First-principles data

r2SCAN+rVV10 gives a sulfur-on-tellurium substitution (site 3 of 4) in ordered ZnSe$_{0.5}$Te$_{0.5}$ [P3m1, No. 156] (site fraction 1/12) a substitution energy E$_{sub}$ of -0.98 eV.
HSE06 hybrid DFT predicts that a zirconium-on-niobium substitution in MoW$_4$Nb$_2$Ta [Pmmm, No. 47] (site fraction 1/8) has a substitution energy E$_{sub}$ of 0.94 eV.
r2SCAN meta-GGA predicts that Cs2AgCoI4Cl2 [C2/m] has a V/N of 36.6 Å³ per atom.
PBEsol+SOC predicts that a neutral iridium vacancy in Ga$_5$IrU [P4/mmm, No. 123] (28-atom simulation cell) has a N(E) within ~0.4 eV of E$_F$ of 0.946 states/eV per atom, a net spin magnetisation per cell of 0.132 Bohr magnetons and a maximum spin magnetic moment on a single atom of 0.039 Bohr magnetons.
PET-MAD-S 1.6+D3(BJ) (machine-learned potential) predicts that ordered SnS$_{1.6}$Se$_{0.4}$ [C2/m, No. 12] has a V/N of 23.6 Å³ per atom.
DFT (PBEsol) predicts that Al$_2$ZnSe$_2$S$_2$ [P$\bar{4}$2m, No. 111] has a formation energy per atom of -0.89 eV/atom.
HSE06 hybrid DFT predicts that the (100) marcasite-type osmium ditelluride surface (film thickness 15.8 Å) has a calculated band-gap energy of 0.00 eV.
r2SCAN meta-GGA gives neutral antisite titanium on the ruthenium sublattice (next to 8 Ru and 4 Ti) in Ru$_6$NbTi [P4/mmm, No. 123] (32-atom simulation cell) an average outward movement of the atoms coordinating the defect site of 0.043 Å and a maximum host-atom displacement Δr$_{max}$ of 0.190 Å.